First-principles data

[DFT (r2SCAN)] Fe₂RhP (I4̄): calculated density = 8.39 g/cm^3, cohesive energy Ec = 4.88 eV per atom, electronic DOS g(EF) = 0.621 per eV per atom
[r²SCAN+U+rVV10] Ca₂Mn(PO₄)₂·2H₂O (P1̄): calculated density = 3.16 g/cm^3, formation energy with respect to competing phases = -7 meV/atom [measured: density = 3.095 g/cm³ (fairfieldite, single crystal, X-ray density, X-ray diffraction)]
[r²SCAN+rVV10] ScZr₂Br₂Cl₅ (C2): calculated density = 3.65 g/cm^3, formation energy with respect to competing phases = 40 meV/atom, cohesive energy Ec = 4.61 eV per atom
[DFT (r2SCAN)] LiSc₂C (P3̄m1): calculated density = 2.32 g/cm^3, cohesive energy Ec = 4.67 eV per atom